low-cristobalite SiO$_2$(101) with 4.9 NH$_2$ per square nanometre, etch step (*O)3Si(NH2) + HF(g) → (*O)2SiF(NH2) + *OH (HF breaking the Si-O back bond), 1.63 nm² cell by HSE06-D3(BJ)//r²SCAN+rVV10 with a ωB97M-V cluster correction (remark: not checked against measurements; the surface is metastable, as it has a lower form) => energy of adsorption before reaction (negative = favourable) -0.66 eV, E$_{rxn}$ (product minus isolated reactants) 0.25 eV
(001)-oriented monoclinic HfO$_2$ after surface hydroxylation (7.6 × 10¹⁴ OH/cm² in bridging sites), C atom (in C11H24N3Zr; bonded to 3 H, N and Zr) of reacted ZrCp(NMe2)3 (turned into C11H24N3Zr (with H from the slab, on Hf and O)), coverage 0.95 per nm² by HSE06 ΔSCF on r²SCAN+rVV10 geometries (remark: its lab check passed, but had no case like this; other products may be lower) => BE(C 1s) relative to E$_{vac}$ of the surface prior to adsorption (single-line experimental calibration) 290.25 eV
amorphous InGaZnO_x (In/Ga/Zn molar ratio 2/1/3), O atom (bonded to 2 In and 2 Zn; 2.61 Å from the defect) at an O vacancy holding one H (charge +1; as H on metal; the missing O was bonded to 4 In; nearest metals In at 2.1 Å, In at 2.2 Å, In at 2.4 Å, In at 2.7 Å and Zn at 3.0 Å) by r2SCAN (remark: such values missed their lab check; a learned potential made the glass) => electric quadrupole coupling constant C_Q of the O-17 nucleus 2.58 MHz, electric field gradient asymmetry parameter 0.77
IrSi (Pnma), Hf migration by the vacancy mechanism, on Ir's site, paired with a vacancy of Ir, axes b < a < c by RPBE on r²SCAN geometries (remark: not checked against measurements; activation energies built on it missed their lab check) => E$_m$ along [010] 2.54 eV, upper bound on the migration barrier for three-dimensional diffusion 3.16 eV, energy of the highest solute–vacancy exchange transition state above the lowest-energy solute–vacancy pair 2.53 eV
amorphous InGaZnO_x (In/Ga/Zn molar ratio 1/4/1), O atom (bonded to 1 In and 3 Ga; to 3 Ga without the defect; 3.33 Å from the defect) at an O vacancy (charge 0; the missing O was bonded to 1 In, 1 Ga and 2 Zn; nearest metals Zn at 1.7 Å, In at 1.7 Å, Zn at 1.8 Å, Ga at 2.4 Å and Ga at 3.6 Å) by r2SCAN (remark: not checked against measurements; a learned potential made the glass; with the core hole its sign may differ) => initial-state O 1s binding energy relative to the average for oxygen in the defect-free film 0.49 eV, O 1s binding energy shift in the initial-state approximation, relative to the same atom without the defect 0.32 eV
bare anatase TiO2(101), band of the Mo-O stretch of O bonded to Mo and two Ti (one mode per cell) at the reacting site after the step MoO2Cl2 → MoO2Cl* + Cl*, 1.2 nm² cell by PBEsol (remark: not checked against measurements; the product may have lower forms) => IR intensity per cell with the field normal to the surface 53 km/mol
aqueous Si-N scission with OH⁻ as the etching species (SiF$_3$-N(CH$_3$)SiH$_3$ cluster for SiCN), 3 further explicit waters, etchant at 1 mol/L, an alternative to the lowest path found, associative path by r²SCAN-D4/SMD//B3LYP-D4 (remark: this method missed its lab check; ωB97M-V's Si-N barriers are far below those from measured etch rates) => overall free-energy barrier ΔG‡ (25 °C, largest climb from the reactants or any earlier minimum) 40.6 kJ/mol
monoclinic (P21/c) HfO2 with Al on 12.5% of the cation sites and Mo on 6.25% of the cation sites, stress-free, one quasi-random Hf26Al4Mo2O64 cell by r²SCAN+rVV10 => ECN(Al) 4.9, average first-shell bond length of Al 1.899 Å, ECN(Hf) 6.5, average first-shell bond length of Hf 2.112 Å, ECN(Mo) 5.2, average first-shell bond length of Mo 1.905 Å
N-covered Rh(100) at a coverage of 13.9 N atoms/nm², starting from the clean surface, reaction N(g) → N(surface), 1.15 nm² cell by RPBE//r²SCAN+rVV10 (remark: r2SCAN+rVV10 missed its lab check; a rebuilt layer, which a real surface needn't reach; r2SCAN+rVV10's magnetism here may be an artefact) => mean reaction energy between zero coverage and this coverage -4.46 eV
N/H anion-codoped Pca21 HfO$_2$, N on 1.56% and H on 1.56% of the anion sublattice, stress-free, Hf32O62NH cell, uniform polarization reversal with the polar and spacer layers swapping roles by r²SCAN+rVV10 => average relative displacement of anions and cations on polarization reversal 0.571 Å, effective charge of an anion over its travel -1.95 e
conversion of surface-bound CH$_3$OH to surface-bound CH$_3$O and one H adatom on Ir(111) with acac preadsorbed at an areal density of 3.1 nm⁻², 1.61 nm² cell, acac: acetylacetonate by harmonic transition-state theory on r²SCAN+rVV10//rev-vdW-DF2 (remark: the same calculation in rev-vdW-DF2 missed its lab check on clean surfaces' barriers; the layer has a lower arrangement that the search missed; the layer rearranges into a higher form than its reference, and a lower one may exist; the search may have missed a lower arrangement of the layer) => log10 of the forward rate coefficient in s⁻¹ at 200 °C 4.6, log10 of the forward rate coefficient in s⁻¹ at 300 °C 5.8, log10 of the forward rate coefficient in s⁻¹ at 400 °C 6.6, log10 of the unblocked reaction probability per gas-surface encounter at 300 °C (no blocking by the layer) -5.8
alpha-alumina (R$\bar{3}$c), calcium at the aluminum position next to the oxygen vacancy ($\mathrm{Ca_{Al}}$–$\mathrm{V_{O}}$), charge +2, spin 1/2, about C1 symmetry, nucleus: Al with 6 O at 1.83 to 1.97 Å, 1.89 Å from the atom with the most spin by HSE06 => e²qQ/h of ²⁷Al -2.24 MHz, asymmetry parameter η 0.34, integrated spin magnetization in the atom's Voronoi volume -0.008 electrons, s-projected spin magnetization within the atom's PAW sphere -0.003 electrons, N$_p$↑ − N$_p$↓ in the atom's PAW sphere -0.005 electrons, d-projected spin magnetization within the atom's PAW sphere -0.001 electrons
Pt_1 on Mo(211) by r²SCAN+rVV10 (remark: the slab's magnetism may be an artefact) => nearest-neighbour distance to Mo at the saddle point for the most facile hop 2.57 Å, perpendicular height at the transition state for the most favourable hop, referenced to the clean surface's highest atom 1.33 Å, q$_{Bader}$ at the saddle point of the easiest hop -0.88 e, absolute value of the Hirshfeld-projected spin moment on the adatom, easiest-hop TS 0.01 Bohr magnetons
hexagonal gallium nitride, germanium at the gallium position next to magnesium at the gallium position ($\mathrm{Ge_{Ga}}$–$\mathrm{Mg_{Ga}}$), charge 0, atom: N with 1 Ge at 1.84 Å, 2 Ga at 1.95 to 1.96 Å and 1 Mg at 2.07 Å, 1.8 Å from the defect by r²SCAN ΔSCF (remark: such values missed their lab check) => change in nitrogen 1s binding energy from its perfect-crystal value 0.03 eV, initial-state component of the nitrogen 1s XPS chemical shift, referenced to the defect-free host -0.09 eV, core-hole screening component of the nitrogen 1s XPS chemical shift vs. the defect-free crystal 0.12 eV
a-InGaO (In:Ga = 1:2), O atom (of a hydroxyl; neighbours Ga at 1.90 Å (which has 4 O), Ga at 1.94 Å (4 O); H at 0.979 Å; 0.98 Å from the defect) at interstitial H (charge +1; as a hydroxyl; nearest metals Ga at 2.4 Å, Ga at 2.4 Å, Ga at 3.0 Å, Ga at 3.1 Å and In at 3.4 Å) by HSE06 ΔSCF on r²SCAN geometries (remark: a learned potential made the glass; without the cell's charged background, about 0.2 eV higher per unit of positive charge) => O 1s binding energy relative to the average for oxygen in the defect-free film 2.44 eV
bare W(110), band of the W-O stretch of O bonded to Mo and W (mixed with the Mo-O stretch of O bonded to Mo and W; one mode per cell) at the reacting site after the step MoO2Cl2 → MoOCl2* + O*, 1.1 nm² cell by rev-vdW-DF2 (remark: the product may have lower forms) => average length of the stretching bonds 1.967 Å
aqueous equilibrium [Pb(SO4)(H2O)3] + SO4²⁻ + H2O ⇌ [Pb(SO4)2(H2O)4]²⁻, ligand, in any protonation state: sulfate by ωB97M-V/SMD//B3LYP-D4 with 12 explicit outer waters (remark: this method missed its lab check; the method's mean absolute error on like measurements is 2.5 log units) => log₁₀ K$_{bind}$ (25 °C) 2.8, standard reaction Gibbs energy at 25 °C -16.1 kJ/mol
Si-site vacancy with 2 H atoms added, near the interface of SiO$_2$ on (001) Si$_{0.75}$Ge$_{0.25}$ strained to Si, 3.5 Å into the Si0.75Ge0.25 from interface 1 by TASK (remark: one site in one model; the same calculation in HSE06 missed its lab check) => (0/-1) charge transition level above the VBM of Si$_{0.75}$Ge$_{0.25}$ 0.42 eV, (-1/-2) charge transition level above the VBM of Si$_{0.75}$Ge$_{0.25}$ 0.83 eV
amorphous Ga-Zn oxide (Ga:Zn = 5:1), O atom (bonded to 2 Ga and 1 Zn; 2.80 Å from the defect) at interstitial H (charge +1; as a hydroxyl; nearest metals Ga at 2.4 Å, Ga at 2.4 Å, Ga at 2.8 Å, Ga at 3.0 Å and Ga at 3.1 Å) by r2SCAN (remark: not checked against measurements; a learned potential made the glass; without the cell's charged background, about 0.2 eV higher per unit of positive charge; with the core hole its sign may differ) => initial-state O 1s binding energy relative to the average for oxygen in the defect-free film -0.04 eV, O 1s binding energy shift in the initial-state approximation, relative to the same atom without the defect 0.37 eV
Si(100)-(2×1), with one OH and one H on each dimer, and every OH on the same side of the row, surface Si atom (bonded to 3 Si, and to Si of the adsorbate; 1.6 Å below the adsorbate-free surface's top heavy atom) beside reacted SiF2 (turned into F2HOSi (with OH from the slab, on Si)), coverage 0.85 per nm² by r²SCAN+rVV10 (remark: the surface is metastable, as it has a lower form; other products may be lower) => shortest Si-Si bond distance 2.35 Å, longest Si–Si bond 2.40 Å, length of the Si–Si bond to the adsorbate 2.31 Å
Si–H bond of the cluster SiH$_2$(NH$_2$)–H (hydrogen-rich nitride/polysilazane model) oxidized by aqueous H$_2$O$_2$, 3 further explicit waters, etchant at 1 mol/L, multistep oxidation by LC-ωPBE-D3(BJ)/SMD//B3LYP-D4 (remark: this method missed its lab check; the change with temperature is unreliable; probably overstates the barrier, as another protonated group would leave first) => log10 of the per-bond transition state theory rate in s⁻¹ at 80 °C in 1 M etchant -4.4
ordinary Si-O bond near the interface of Si$_4$O$_5$N$_2$ with Si(001), 1.4 Å into the amorphous Si4O5N2 from interface 1, total charge 0, reaction: among the atoms of Si-O + H2, a step that breaks H-H and forms Si-H and O-H by r²SCAN + harmonic transition-state theory (remark: one path at one site in one model; a more direct path may be much lower; the products have a lower arrangement; only H's modes are counted; no tunnelling; not checked against measurements) => ratio of reverse rate constants for H and D, k$_r$(H)/k$_r$(D), at 125 °C 3.5, ratio of reverse rate constants for H and D, k$_r$(H)/k$_r$(D), at 400 °C 2.3
pristine (111) facet of Pt, ordered monolayer of the carboxylic acid C5H10O2 (R-COOH → RCOO* + ½ H2, R = butyl) by rev-vdW-DF2 (remark: this kind of calculation missed its lab check) => most stable coverage by energy per molecule (among 3.75, 4.28 and 5) 4.28 molecules/nm²
amorphous In-Zn oxide (In:Zn = 1:1), O atom (of a hydroxyl; neighbours In at 2.08 Å (which has 5 O), In at 2.32 Å (6 O), In at 2.39 Å (6 O); H at 1.013 Å; 1.01 Å from the defect) at interstitial H (charge +1; as a hydroxyl; nearest metals Zn at 2.5 Å, In at 2.6 Å, In at 2.6 Å, In at 2.7 Å and In at 3.1 Å), 1 eV broadening, energy scale calibrated to ZnO's measured peak by r²SCAN with a full core hole (remark: such values missed their lab check; a learned potential made the glass; includes a lasting rearrangement of the glass) => O K-edge onset energy (σ = 0.25 Mb) 532.45 eV, O K-edge XAS centroid (528–548 eV) 539.63 eV, O K-edge NEXAFS peak position (1st of 3) 535.5 eV, O K-edge absorption peak energy (2nd of 3 peaks) 539.9 eV, O K-edge XANES peak position (peak 3 of 3) 541.6 eV